Simulation summary

clean (0001) surface of ruthenium, RuO4 adsorbed on a full inhibitor layer of octylphosphonic acid (bound by OctPO3H2 → PC8H18O3* + ½ H2; 5.7 per nm²), at a gas pressure of 10 Pa, in a 1.57 nm² simulation cell by transition-state theory on optB88-vdW//r2SCAN+rVV10 (remark: not checked against measurements; with estimated vibrations) -> log10 of the equilibrium fractional coverage by the intact molecule, ignoring reactions (250 °C) -3.0
clean (111) surface of copper, reaction HfCl4 → HfCl3* + Cl* at a full inhibitor layer of diethyl disulfide (bound by Et2S2 → 2 C2H5S*; 2.7 per nm²), at a gas pressure of 10 Pa, in a 1.48 nm² simulation cell by transition-state theory on optB88-vdW//r2SCAN+rVV10 (remark: not checked against measurements; an unconfirmed saddle; the inhibitors move aside, over an unknown barrier; the product can fall back, so it assumes a further step that takes 1 s; with estimated vibrations) -> log10 of the net rate per site in s⁻¹, ignoring competing reactions (150 °C) -9.0, log10 of the net rate per site in s⁻¹, ignoring competing reactions (250 °C) -9.6, log10 of the net rate per site in s⁻¹, ignoring competing reactions (350 °C) -10.0
clean (110) surface of tungsten, reaction HfCpCl3 → C5H4Cl3Hf* + H* (by C-H scission; HfCpCl3 = trichloro(cyclopentadienyl)hafnium) at a full inhibitor layer of butanethiol (bound by BuSH → C4H9S* + ½ H2; 6.1 per nm²), 1.48 nm² surface unit cell by optB88-vdW//r2SCAN+rVV10 (remark: not checked against measurements; from a constrained structure, not a true saddle; the inhibitors move aside, over an unknown barrier) -> transition-state energy (relative to the separated reactants) 5.18 eV, activation barrier (from the adsorbed state) 5.62 eV, shift of the transition-state energy by the inhibitor (inhibited less uninhibited surface, each at its best site) 7.39 eV
amorphous SiO2 surface with an OH density of 4.1 nm⁻², MoO2Cl2 adsorbed on a full inhibitor layer of phenol (bound by phenol + OH* → C6H5O* + H2O; 4.1 per nm²), less one molecule per cell,, 1.45 nm² surface unit cell by HSE06-D3(BJ)//r2SCAN+rVV10 (remark: not checked against measurements; one patch of a glass that a learned potential made; the slab has a lower form) -> molecular adsorption energy (negative if bound) -0.66 eV
amorphous HfO2 with 6.7 OH per nm² after the reaction O-H* + Ru(C6H6)(chd) → O-Ru(C6H6)(chd·H)*, reaction Ru(C6H6)(chd·H)* + H2 → Ru(chd·H)(H2)* + C6H6 (with the co-reactant's H-H bond parted), at a gas pressure of 10 Pa, in a 1.19 nm² simulation cell by transition-state theory on optB88-vdW//r2SCAN+rVV10 (remark: not checked against measurements; a lower path may exist; a structure isn't fully relaxed; one patch of a glass that a learned potential made; the saddle may be that of another motion; with estimated vibrations) -> log10 of the net rate per site in s⁻¹, ignoring competing reactions (150 °C) -11.7, log10 of the net rate per site in s⁻¹, ignoring competing reactions (250 °C) -8.8, log10 of the net rate per site in s⁻¹, ignoring competing reactions (350 °C) -6.9, log10 of the net rate per site in s⁻¹, ignoring competing reactions (450 °C) -5.4
β-Si3N4(0001) surface terminated with 6.0 OH nm⁻² and 6.0 NH nm⁻², (benzene)(1,3-cyclohexadiene)ruthenium adsorbed, 1.50 nm² surface unit cell by r2SCAN+rVV10 (remark: the slab has a lower form) -> change in the cell's dipole moment on adsorption (positive if its positive end points outward) 0.71 e Å, zero-point correction to the adsorption energy 0.04 eV, harmonic entropy of adsorption (250 °C, 1 bar) -194 J/(mol K)
bare TiN(100), tris(cyclopentadienyl)lanthanum adsorbed on a full inhibitor layer of butanethiol (bound by BuSH → C4H9S* + ½ H2; 5.6 per nm²), 1.78 nm² cell by r2SCAN+rVV10 (remark: not checked against measurements; the reference layer relaxed to a lower form) -> molecular adsorption energy (negative if bound) -0.72 eV
2×1 reconstruction of Si(100) with one OH and one H coadsorbed on each dimer and OH at the same end of every dimer in a row, HfCl4 adsorbed on a full inhibitor layer of (dimethylamino)trimethylsilane (bound by SiMe3(NMe2) + H* → SiC3H9* + C2H7N; 3.4 per nm²), less one molecule per cell,, 1.18 nm² surface unit cell by ωB97M-V//r2SCAN+rVV10 (remark: not checked against measurements) -> molecular adsorption energy (negative if bound) -1.21 eV
H/Si0.5Ge0.5(100)-(2×1) (two H per dimer, one on each atom), reaction MoF6 → MoF5* + F* (opening one of the surface's Si-Ge bonds), 1.22 nm² surface unit cell by HSE06-D3(BJ)//r2SCAN+rVV10 (remark: r2SCAN+rVV10 missed its lab check on barriers; a spin crossing wasn't calculated; an electron probably moves on adsorption; from a constrained structure, not a true saddle; its electronic state is in doubt; one random arrangement of the alloy; the path was followed in a higher electronic state) -> activation barrier (from the adsorbed state) 0.44 eV
amorphous Al2O3 with 7.2 OH per nm², reaction O-H* + MoO2Cl2 → O-MoO2Cl* + HCl at a full inhibitor layer of butylsilane (bound by SiH3(nBu) + H* → SiC4H11* + H2; 2.7 per nm²), 1.11 nm² cell, gas at 10 Pa by transition-state theory on rev-vdW-DF2//r2SCAN+rVV10 (remark: not checked against measurements; one patch of a glass that a learned potential made; the slab has a lower form; with estimated vibrations) -> log10 of the net rate per site in s⁻¹, ignoring competing reactions (250 °C) 1.6, log10 of the net rate per site in s⁻¹, ignoring competing reactions (400 °C) 1.0, log10 of the net rate per site in s⁻¹, ignoring competing reactions (550 °C) 0.6
amorphous MoO3 with 4.1 OH/nm² (model of the native oxide on Mo), reaction [C5H4N]H* + HfCl4 → [C5H4N]HfCl3* + HCl at a full inhibitor layer of pyridine (bound by pyridine → C5H4N* + H*; 2.0 per nm²), at a gas pressure of 10 Pa, in a 1.46 nm² simulation cell by transition-state theory on HSE06-D3(BJ)//r2SCAN+rVV10 (remark: not checked against measurements; from a constrained structure, not a true saddle; its electronic state is in doubt; one patch of a glass that a learned potential made; with estimated vibrations) -> log10 of the rate constant of the reaction from the adsorbed state in s⁻¹ (250 °C) -14.6
clean (110) surface of molybdenum, reaction [O]* + Mo(CO)6 → [O]Mo(CO)5* + CO at a full inhibitor layer of acetic acid (bound by AcOH → C2H3O* + O* + ½ H2; 3.9 per nm²), at a gas pressure of 10 Pa, in a 1.54 nm² simulation cell by transition-state theory on r2SCAN+rVV10 (remark: not checked against measurements; from a constrained structure, not a true saddle; the top may be a constrained point on the way into the layer; with estimated vibrations) -> log10 of the net rate per site in s⁻¹, ignoring competing reactions (150 °C) -7.7, log10 of the net rate per site in s⁻¹, ignoring competing reactions (250 °C) -6.9, log10 of the net rate per site in s⁻¹, ignoring competing reactions (350 °C) -6.4
OH-terminated wz-CoO(0001), 5.7 bridge-bonded OH per nm², a model for cobalt's native oxide, reaction Ru(tmm)(CO)3 → Ru(tmm)(CO)2* + CO (Ru(tmm)(CO)3 = tricarbonyl(trimethylenemethane)ruthenium) at a full inhibitor layer of aniline (bound by aniline + OH* → C6H6N* + H2O; 3.6 per nm²), 1.40 nm² surface unit cell by r2SCAN+rVV10 (remark: not checked against measurements; from a constrained structure, not a true saddle) -> transition-state energy (relative to the separated reactants) 1.80 eV, activation barrier (from the adsorbed state) 2.49 eV, shift of the transition-state energy by the inhibitor (inhibited less uninhibited surface, each at its best site) 1.11 eV